At the RPBE//rev-vdW-DF2 level, the transfer of one hydrogen atom from AlH(CH₃)₂* to the surface, leaving Al(CH₃)₂*, on Cl-modified Al₃Sc(111) (Al/Sc-terminated, 8.6 preadsorbed Cl/nm²) (1.16 nm² cell) (remark: the saddle has no imaginary mode on a rigid slab; the layer rearranges into a higher form than its reference, and a lower one may exist; any barrier to entering the layer is left out; the top lies below the separated reactants or products) shows an energy of the transition state relative to the gas-phase reactant of -0.23 eV. According to RPBE//rev-vdW-DF2, MoOCl₄(ads) → MoCl₄(ads) + O(ads) on Mo(321) at a CO precoverage of 7.2 nm⁻² (1.11 nm² cell) (remark: the saddle has no imaginary mode on a rigid slab; the layer rearranges into a higher form than its reference, and a lower one may exist; any barrier to entering the layer is left out; further bonds break past the saddle) has an energy of the transition state relative to the gas-phase reactant of -2.04 eV. At the optB88-vdW//rev-vdW-DF2 level, TaF₅* → TaF₄* + F* on Si-terminated TaSi₂(101̄2) with 15.7 Si/nm² preadsorbed (1.53 nm² cell) (remark: the same calculation in rev-vdW-DF2 missed its lab check on clean surfaces' barriers; the layer has a lower arrangement that the search missed; the surface itself rearranges; the layer is metastable; the top lies below the separated reactants or products) shows an energy of the transition state relative to the gas-phase reactant of -1.11 eV and an energy of the transition state less that on the clean surface, both relative to the gas of -0.71 eV. According to RPBE//rev-vdW-DF2, the reaction Ir(EtCp)(cod)* → Ir(cyclo[C(CH2CH2)CHCHCHCH])(cod)* + H* on Ir(100) (cod: 1,5-cyclooctadiene) has an energy of the transition state relative to the gas-phase reactant of 0.97 eV. According to r2SCAN+rVV10//rev-vdW-DF2, Al(C₂H₅)₃* → Al(C₂H₅)₂* + C₂H₅* on Br-precovered, Al-terminated Al₃Ta(110) (5.7 Br/nm²) (1.4 nm² cell) (remark: the same calculation in rev-vdW-DF2 missed its lab check on clean surfaces' barriers; the barrier may be far too high, as the path may not begin at the reactant's lowest pose; the layer rearranges into a higher form than its reference, and a lower one may exist; any barrier to entering the layer is left out; only an estimate, as no saddle converged) has an energy of the transition state relative to the gas-phase reactant of -0.77 eV. At the optB88-vdW//rev-vdW-DF2 level, SiHCl₃* → SiCl₃* + H* on tetragonal WSi₂(112), Si-terminated, 9.6 CO nm⁻² precoverage (1.24 nm² cell) (remark: the same calculation in rev-vdW-DF2 missed its lab check on clean surfaces' barriers; the layer has a lower arrangement that the search missed; the barrier may be far too high, as the path may not begin at the reactant's lowest pose; the saddle has no imaginary mode on a rigid slab; a structure isn't fully relaxed; the surface itself rearranges; counts from the reactant's rearranged layer; the top may be too high, as its layer is in a higher form than the reactant's; the search may have missed a lower arrangement of the layer; may include a further rebuilding of the surface; the layer is metastable; the saddle is mainly another motion than the bond's breaking) shows an energy of the transition state relative to the gas-phase reactant of 1.08 eV and an energy of the transition state less that on the clean surface, both relative to the gas of 1.07 eV. At the optB88-vdW//rev-vdW-DF2 level, the reaction NiCp(NO)* → Ni(NO)* + (Cp)* on Ni/Si-terminated NiSi(111) precovered with 2.6 N(CH3)2 per nm² (1.16 nm² cell) (remark: the same calculation in rev-vdW-DF2 missed its lab check on clean surfaces' barriers; the layer rearranges into a higher form than its reference, and a lower one may exist; the path may rise further; only an estimate, as no saddle converged) shows an energy of the transition state relative to the gas-phase reactant of -0.71 eV. At the optB88-vdW//rev-vdW-DF2 level, the elementary step HCHO* → CH₂* + O* on Rh(111) precovered with 1.9 cyclopentadienyl groups per nm² (1.57 nm² cell) (remark: the same calculation in rev-vdW-DF2 missed its lab check on clean surfaces' barriers; any barrier to entering the layer is left out) shows an energy of the transition state relative to the gas-phase reactant of -0.06 eV.